Q: What does r2SCAN on HSE06 geometries give for Fe on the Hf site in m-hafnium oxide (charge -2, spin 2, about C1 symmetry, nucleus: O with 3 Hf at 2.08 to 2.19 Å and 1 Fe at 2.31 Å, 2.31 Å from the atom with the most spin)?
A: The eQV_zz/h at the ¹⁷O nucleus is 0.47 MHz and the Voronoi spin population of the atom is 0.032 electrons.